Task: estimate the PET-OMAD-S (machine-learned potential) result for trigonal Au7In6Sb2 in #164.
Answer: elastic tensor component C11 87.88 GPa, elastic tensor component C12 82.04 GPa, elastic tensor component C13 68.97 GPa, elastic tensor component C33 88.44 GPa and elastic tensor component C44 12.78 GPa

Task: estimate the PBEsol+DMFT result for a (100) film of TaCoNi2 (about 7 Å thick).
Answer: largest paramagnetic-state d-shell local moment at long times 0.318 μB, instantaneous d-shell moment (maximum over sites) 1.466 μB and ratio of the quasiparticle effective mass to the band mass 1.489

Q: What does r2SCAN give for Sc3Zn4Si2 in P-62m?
A: The volume per atom is 16.4 Å3/atom.

Task: estimate the LDA result for tetragonal Ca2AuCu3Ge4 in #115.
Answer: electronic DOS in a window of about ±0.4 eV centered on the Fermi energy 0.383 states/eV per atom

Q: What does SOGGA11 give for orthorhombic Ba6Au3AsP2 in #71?
A: The formation enthalpy is -0.86 eV per atom.

Q: What does r2SCAN give for Sc replacing Ta (ScTa) in orthorhombic TaSi3C4 in #38 (1 in 4)?
A: The electronic DOS in a window of about ±0.4 eV centered on the Fermi energy is 0.198 states/eV per atom.

Q: What does r2SCAN give for rhombohedral Nb2Si25C27 in #160 (far pair) (remark: doubtful: the moment doesn't fit the electron count, so bands are partly filled on this k-mesh)?
A: The theoretical max. energy gap near E_F is 1.778 eV and the theoretical HOMO-LUMO energy gap ΔE_HL is 0.000 eV.

Q: What does MACE-MPA-0 (machine-learned potential) give for tetragonal BaAuIn3 in #107?
A: The formation enthalpy is -0.50 eV per atom.

Q: What does HISS give for orthorhombic ScIrGa (1 0 0) in #62 (12.6 Å film)?
A: The work function Φ is 3.14 eV.

Q: What does BEEF-vdW give for a (0001) film of Fe2Co3 (about 10 Å thick ({111} on the underlying cubic axes), with Ru for the outermost Fe)?
A: The net magnetic moment μ is 0.85 μ_B/atom.

Task: estimate the vdW-DF2 result for Bi substituting for Si (next to 3 Ge and 1 Sn) in Sn5Ge4Si3 in P3m1 (1 in 9) (remark: doubtful: it includes the strain energy of another functional's geometry).
Answer: ΔE_sub -0.02 eV

Q: What does MS0 give for S replacing P (SP) (next to 6 Ru and 3 Ti) in trigonal TiRuP in #157 (1 in 9) (remark: doubtful: it includes the strain energy of another functional's geometry)?
A: The ΔE_sub is 1.26 eV.

Q: What does HSE06 give for Pb replacing Sb (PbSb) in half-Heusler ZrRhSb (25% Pb) (remark: doubtful: differences from other cells or methods may come from unequal k-meshes, smearings or other settings)?
A: The theoretical max. energy gap near E_F is 1.295 eV.

Task: estimate the SCAN result for Cl replacing S (ClS) in orthorhombic ordered WS0.5Te1.5 in #31 (1 in 4) (remark: doubtful: it includes the strain energy of another functional's geometry).
Answer: ΔE_sub 1.49 eV

Q: What does PBEsol give for Sb replacing Sn (SbSn) (next to 6 Se) in monoclinic Sn2Ge3SSe4 in #8 (1 in 6)?
A: The lattice constant a is 6.871 Å, the unit-cell edge length b is 3.939 Å, the c-axis length is 17.05 Å, the avg. dopant–NN distance (6 neighbors) is 2.931 Å and the per-atom volume change ΔV/V_0 is -0.705 %.

Q: What does PET-OMAD-S+D3(BJ) (machine-learned potential) give for trigonal Nb3TeCl7 in #164?
A: The volume per atom is 21.9 Å3/atom.